First-principles data

TiSi2 (Cmcm), anti-site disordering, degree of long-range order η = 0.91, 1 for perfect order, 0 for a random alloy
functional: GGA-PBEsol
shortest distance from Ti to the nearest Ti: 2.61 Å
shortest distance from Ti to the nearest Si: 2.43 Å
shortest distance from Si to the nearest Si: 2.35 Å

Al2Ti (Cmmm), antisite disorder, long-range order parameter -0.01, where 1 is ordered and 0 random
functional: GGA-PBEsol
shortest distance from Ti to the nearest Ti: 2.66 Å
shortest distance from Ti to the nearest Al: 2.67 Å
shortest distance from Al to the nearest Al: 2.68 Å